DFT results

DFT-PBEsol run on AuCuIn4 [P4/mmm, #123] finished: lowest optical phonon at the zone centre (negative if imaginary) = 67.27 cm⁻¹
DFT (LDA) run on ReNCl4 (rhenium nitride tetrachloride) [I4, #79], at 6 GPa finished: lowest optical phonon at the zone centre (negative if imaginary) = 151.7 cm⁻¹
rVV10 run on 3R-niobium(IV) sulfide finished: lowest optical phonon at the zone centre (negative if imaginary) = 202.8 cm⁻¹
PET-MAD-S 1.6 (machine-learned potential) run on Zn5S3Te2 [I-4m2] finished: lowest optical phonon at the zone centre (negative if imaginary) = 47.82 cm⁻¹, mean lattice thermal conductivity at 300 K = 9.851 W/(m K), lattice thermal conductivity across the c axis at 300 K = 11.71 W/(m K), mean lattice thermal conductivity at 300 K with a single isotope of each element = 10.22 W/(m K)
SevenNet-l3i5 (machine-learned potential) run on Hf2RhRu [Fm-3m, #225] finished: lowest optical phonon at the zone centre (negative if imaginary) = 62.36 cm⁻¹
MACE-MPA-0 (machine-learned potential) run on BeCuAgGeTe4 [I-4] finished: lowest optical phonon at the zone centre (negative if imaginary) = 47.25 cm⁻¹
PET-OMat-S (machine-learned potential) run on Mg4TeSe3 [Pm-3m], +2% biaxial strain in the (111) plane finished: lowest optical phonon at the zone centre (negative if imaginary) = 46.57 cm⁻¹
DFT-r2SCAN run on CdSTe3Zn3 [R3m, #160] finished: lowest optical phonon at the zone centre (negative if imaginary) = 49.86 cm⁻¹, mean electronic relative permittivity = 7.311, long-wavelength refractive index (mean over directions) = 2.704
r2SCAN+D3(BJ) run on CaAl2S4 (calcium thioaluminate) [R-3m, #166], +3% shear strain between [1-100] and [0001] finished: lowest optical phonon at the zone centre (negative if imaginary) = 55.88 cm⁻¹
DFT-r2SCAN run on Li2GeMoN4 [I-4] finished: lowest optical phonon at the zone centre (negative if imaginary) = 244.1 cm⁻¹
rVV10 run on laitakarite (Bi4Se3) finished: lowest optical phonon at the zone centre (negative if imaginary) = 25.30 cm⁻¹
DFT-HSE06 run on AlAs3Ga3P [Amm2, #38], +1.5% biaxial strain in the (001) plane finished: lowest optical phonon at the zone centre (negative if imaginary) = 67.48 cm⁻¹
DFT-HSE06 run on NbPtSi [P4/nmm, #129] finished: lowest optical phonon at the zone centre (negative if imaginary) = 38.47 cm⁻¹
MACE-MPA-0 (machine-learned potential) run on NaAgMgSnS4 [I-4] finished: lowest optical phonon at the zone centre (negative if imaginary) = 55.31 cm⁻¹
DFT-PBEsol run on AsAuCa [P-6m2, #187], +3% uniaxial strain along [1-100] finished: lowest optical phonon at the zone centre (negative if imaginary) = 26.65 cm⁻¹
DFT-PBEsol run on Co6SiGe2 [P-62m] finished: lowest optical phonon at the zone centre (negative if imaginary) = 49.67 cm⁻¹
DFT-r2SCAN run on In2Te [C2/m, #12] (remark: doubtful) finished: lowest optical phonon at the zone centre (negative if imaginary) = 22.68 cm⁻¹
MACE-MPA-0 (machine-learned potential) run on Cu3Hg2 [C2/m, #12] finished: lowest optical phonon at the zone centre (negative if imaginary) = 46.00 cm⁻¹
DFT-PBEsol run on Ti3Cu3SiGe2 [P-62m] finished: lowest optical phonon at the zone centre (negative if imaginary) = 132.7 cm⁻¹, resistivity from phonons at 300 K (in the basal plane) = 241.7 μΩ cm, resistivity from phonons at 300 K (along c) = 47.10 μΩ cm, electron-phonon coupling constant λ = 0.444, electrons' mean free path at 300 K = 2.140 nm
DFT-PBEsol run on Mg4RbSb3 [P4/mmm, #123], at 2 GPa finished: lowest optical phonon at the zone centre (negative if imaginary) = 58.58 cm⁻¹
DFT-PBEsol run on ordered Si1.5Ge1.5N4 [R-3m, #166] finished: lowest optical phonon at the zone centre (negative if imaginary) = 144.9 cm⁻¹, mean electronic relative permittivity = 6.103, mean lattice thermal conductivity at 300 K = 47.37 W/(m K), lattice thermal conductivity across the c axis at 300 K = 47.00 W/(m K), lattice thermal conductivity along the c axis at 300 K = 48.12 W/(m K), mean lattice thermal conductivity at 300 K with a single isotope of each element = 50.20 W/(m K)
WC run on InS2Y [R-3m, #166] finished: lowest optical phonon at the zone centre (negative if imaginary) = 58.06 cm⁻¹
DFT-r2SCAN run on LT-GePtTi, +3% biaxial strain in the (110) plane, other dimensions held finished: lowest optical phonon at the zone centre (negative if imaginary) = 170.0 cm⁻¹, mean electronic relative permittivity = 18.61, long-wavelength refractive index (mean over directions) = 4.313
SevenNet-l3i5 (machine-learned potential) run on In3Ir2Mg3Rh [P-62m, #189] finished: lowest optical phonon at the zone centre (negative if imaginary) = 57.64 cm⁻¹